DFT results

Formula	Symmetry	Case	Functional	Remark	Result
HfO2	Pca21	Y on Hf's site next to a vacancy of O, charge 0, spin 1/2, on the O site with 3 Hf at a mean 2.10 Å, about C1 symmetry, nucleus: Hf with 6 O at 2.03 to 2.20 Å, with the most spin	r2SCAN on HSE06 geometries	the electron may be partly the host's own	net spin on the atom (in its Voronoi cell) 0.243 electrons
monoclinic zirconia	P21/c	tantalum-strontium pair (Ta_Zr–Sr_Zr), charge -2, spin 1/2, about C1 symmetry, nucleus: Zr with 7 O at 2.06 to 2.27 Å, 3.42 Å from the atom with the most spin	PBEsol on HSE06 geometries	-	net spin on the atom (in its Voronoi cell) 0.019 electrons
4H-silicon carbide	-	fluorine-sulfur pair (F_i–S_C), 4H polytype, charge 0, spin 1/2, on the hexagonal site of C, about Cs symmetry, nucleus: Si with 3 C at 1.84 to 1.85 Å and 1 S at 2.16 Å, with the most spin	r2SCAN on HSE06 geometries	probably depends on the cell's size	net spin on the atom (in its Voronoi cell) 0.192 electrons
diamond cubic silicon	-	chlorine interstitial (Cl_i), charge 0, spin 1/2, about C2 symmetry, nucleus: Si with 4 Si at 2.34 to 2.36 Å, 5.43 Å from the atom with the most spin, mean of 2 alike	DD-PBE0 on HSE06 geometries	the cell is far too small for this state; sensitive to the k-mesh	net spin on the atom (in its Voronoi cell) 0.009 electrons
wurtzite aluminum nitride	-	platinum substituting for aluminum (Pt_Al), charge +1, spin 1, about C3v symmetry, nucleus: Al with 4 N at 1.87 to 1.91 Å, 2.99 Å from the atom with the most spin, mean of 3 alike	HSE06	-	net spin on the atom (in its Voronoi cell) 0.001 electrons; net s spin on the atom (in its PAW sphere) -0.001 electrons; net p spin on the atom (in its PAW sphere) -0.002 electrons; net d spin on the atom (in its PAW sphere) 0.001 electrons
hexagonal lanthanum oxide	-	nitrogen-aluminum pair (N_O–Al_La), charge +2, spin 1/2, on the O site with 4 La at a mean 2.39 Å, about C1 symmetry, nucleus: La with 7 O at 2.33 to 2.82 Å and 1 N at 2.88 Å, 2.88 Å from the atom with the most spin	DD-PBE0 on HSE06 geometries	-	net spin on the atom (in its Voronoi cell) 0.007 electrons
HZO	Pc	vacancy-silicon pair (Va_O–Si_Hf), polar orthorhombic phase, Hf and Zr in alternate (001) planes, charge +1, spin 1/2, on the O site with 2 Hf and 2 Zr at a mean 2.19 Å, about C1 symmetry, nucleus: Hf with 7 O at 2.07 to 2.26 Å, 3.77 Å from the atom with the most spin	HSE06	this charge is never the stable one	net spin on the atom (in its Voronoi cell) 0.004 electrons; net d spin on the atom (in its PAW sphere) 0.004 electrons
zinc-blende SiGe	F-43m	P on Ge's site next to Sb on Si's site, an ordered alloy, charge +1, spin 1/2, about C3v symmetry, nucleus: Si with 4 Ge at 2.38 to 2.40 Å, 6.44 Å from the atom with the most spin, mean of 3 alike	r2SCAN on HSE06 geometries	-	net spin on the atom (in its Voronoi cell) 0.019 electrons
rutile tin dioxide	P42/mnm	zinc substituting for tin (Zn_Sn), charge 0, spin 1, about C2v symmetry, nucleus: Sn with 6 O at 2.01 to 2.14 Å, 2.14 Å from the atom with the most spin, mean of 2 alike	r2SCAN on HSE06 geometries	a lower, rearranged state exists	net spin on the atom (in its Voronoi cell) -0.007 electrons
α-germanium	-	nitrogen-carbon pair (N_Ge–C_Ge), at the measured lattice, charge -2, spin 1/2, about C1 symmetry, nucleus: Ge with 3 Ge at 2.49 to 2.53 Å, with the most spin	DD-PBE0 on HSE06 geometries	probably depends on the cell's size	net spin on the atom (in its Voronoi cell) 0.154 electrons
zinc-blende gallium phosphide	F-43m	manganese substituting for gallium (Mn_Ga), charge 0, spin 2, about C3v symmetry, nucleus: Mn with 4 P at 2.40 to 2.42 Å, part of the defect and with the most spin	PBEsol on HSE06 geometries	-	net spin on the atom (in its Voronoi cell) 3.952 electrons
β-silicon nitride	-	iridium substituting for silicon (Ir_Si), charge -2, spin 1/2, about C1 symmetry, nucleus: Si with 4 N at 1.64 to 1.76 Å, 3.14 Å from the atom with the most spin	DD-PBE0 on HSE06 geometries	the ground state is unsure	net spin on the atom (in its Voronoi cell) 0.007 electrons
zinc-blende gallium arsenide	F-43m	gallium-boron pair (Ga_As–B_Ga), charge +1, spin 1/2, about Cs symmetry, nucleus: Ga with 4 As at 2.45 to 2.47 Å, 6.24 Å from the atom with the most spin, mean of 2 alike	r2SCAN on HSE06 geometries	probably depends on the cell's size	net spin on the atom (in its Voronoi cell) 0.018 electrons
zircon-type hafnium silicate	-	fluorine-aluminum pair (F_O–Al_Si), charge +1, spin 1/2, about C1 symmetry, nucleus: Hf with 8 O at 2.05 to 2.29 Å, 2.2 Å from the atom with the most spin	DD-PBE0 on HSE06 geometries	-	net spin on the atom (in its Voronoi cell) -0.010 electrons
carbon	Fd-3m	substitutional gold impurity (Au_C), charge 0, spin 3/2, about Td symmetry, nucleus: C with 4 C at 1.54 to 1.56 Å, 2.96 Å from the atom with the most spin, mean of 12 alike	r2SCAN on HSE06 geometries	-	net spin on the atom (in its Voronoi cell) 0.018 electrons
sinoite (disilicon dinitride oxide)	-	vanadium substituting for silicon, charge 0, spin 1/2, about C1 symmetry, nucleus: Si with 1 O at 1.62 Å and 3 N at 1.70 to 1.73 Å, 3.01 Å from the atom with the most spin	HSE06	-	net spin on the atom (in its Voronoi cell) 0.004 electrons; net s spin on the atom (in its PAW sphere) 0.001 electrons; net p spin on the atom (in its PAW sphere) 0.002 electrons